{"compound": "Ti3AlC2N2", "space_group": "P3m1", "method": "SG4", "volume [Å^3/atom]": 11.1}